Calculated properties

BEEF-vdW predicts that the (1 1 0) tetragonal NiPt4 surface [I4/m, #87] (8.6 Å film) (remark: doubtful: it includes the strain energy of another functional's geometry) has a surface energy of 2.00 J/m².

r2SCAN gives a substitutional Zn impurity at the Pd site (Zn_{Pd}) (next to 6 Hg and 3 La) in trigonal HgPdLa [P31m, #157] (1 in 9) a lattice constant a of 7.846 Å, a lattice constant c of 4.019 Å, a mean distance from the doped site to its 9 nearest neighbours of 2.959 Å and a change in volume per atom of 0.129 %.

r2SCAN predicts that the (1 1 1) cubic In2Y6N surface [Fm-3m, #225] (5.5 Å film) has a mean distance to the nearest neighbour of 2.605 Å, a distance between the film's outermost nuclei of 2.900 Å and a shortest distance between two atoms of 2.394 Å.

r2SCAN+D3(BJ)-ATM gives In substituting for V in ScVO4 [C2/c] (1 in 4) a substitution energy of 7.24 eV.